DFT results

When Ta6Al7 (space group R-3m) (uniaxial strain ε = -1% along [11-20]) is calculated with EAM (force field), the volume per atom is 17.5 Å^3/atom. When Ru2PtAgAl6 (space group Amm2) is calculated with DFT (r2SCAN), the volume per atom is 14.3 Å^3/atom. We ran DFT (r2SCAN) on Ca2Pt6Si (space group C2/m) and found that its volume per atom is 17.6 Å^3/atom. We ran r²SCAN+D3(BJ) on Ti2SiPTe2 (space group P-4m2) and found that its volume per atom is 19.9 Å^3/atom. We ran DFT (r2SCAN) on WRu3CoSi5 (space group P4mm) and found that its volume per atom is 12.3 Å^3/atom. When Pd7Cu2 (space group C2/m) is calculated with EAM (force field), the volume per atom is 14.2 Å^3/atom. We ran MS0 on ordered Zn0.5Cd0.5TlF3 (space group P4/mmm) (under an applied pressure of 3 GPa) and found that its volume per atom is 15.4 Å^3/atom. We ran PET-OMat-S+D3(BJ) (machine-learned potential) on WMo2S2Se2Te2 (space group P3m1) ((0001) in-plane biaxial strain of -1%) and found that its volume per atom is 20.6 Å^3/atom.